Computed values

We ran DFT-HSE06 on CsCuSe3Zr (space group Cmcm) and found that its calculated least direct gap is 1.02 eV and its calculated band gap with spin-orbit coupling is 0.96 eV.

When Cu2Rb2SnTe4 (space group Ibam) is calculated with DFT-HSE06, the calculated least direct gap is 1.24 eV and the calculated band gap with spin-orbit coupling is 1.05 eV.